DFT results

Cl18 In2 Nb6 V1 (space group R-3, rhombohedral); r2SCAN+U; CBM effective mass: 15.00 m_0
BaTbAgTe3 (space group Cmcm); r2SCAN+rVV10; CBM effective mass: 0.56 m_0
Sr4GeSi (space group R-3m); r²SCAN; CBM effective mass: 0.67 m_0
F2 O2 Sn3 (space group Pnma, orthorhombic); r2SCAN+rVV10; CBM effective mass: 1.10 m_0